CoPtNi$_{4}$ in Pm, no. 6; RPA@PBEsol (remark: doubtful: it includes the strain energy of another functional's geometry); heat of formation 0.0 eV/atom